DFT results

Nd3Cu3Sb4 [I-43d] by HSE06 (remark: 4f levels left out) => computed lowest direct bandgap 0.55 eV
Cu<sub>4</sub>Te<sub>2</sub>BrCl [I-42m] by r²SCAN => density 5.63 g cm⁻³, energy relative to the most stable decomposition products 33 meV/atom, cohesive energy (E<sub>coh</sub>) 3.11 eV atom⁻¹, DOS at E<sub>F</sub> 0.30 per eV per atom
ScThO<sub>3</sub> (100) surface [Pnma] by r²SCAN+rVV10 => ionisation energy 3.40 eV
Ga<sub>5</sub>Al<sub>3</sub>GeO<sub>14</sub> (20-1) surface [C2/m] by r²SCAN (remark: perhaps lowered by a distortion) => specific surface energy 1.23 J m⁻²
Mg3ZnN2F2 [Imm2] by r²SCAN+rVV10 => rigidity modulus 71 GPa, Young's modulus 178 GPa
Cu2AlTe3 [Cmc21] by PBEsol => rigidity modulus 18 GPa, Young's modulus 49 GPa
Ba<sub>4</sub>Zn<sub>5</sub>As<sub>4</sub>O<sub>3</sub> (107) surface [I-4m2], another termination by r²SCAN+rVV10 (remark: may be polar) => specific surface energy 0.75 J m⁻²
Ir2HgAl3 [P4/nmm], (001) surface, slab: large by RPBE => O adsorption energy (RPBE) 2.08 eV, energy of adsorption of OOH (GGA-RPBE) 4.04 eV, RPBE adsorption energy of O relative to that of OOH -1.96 eV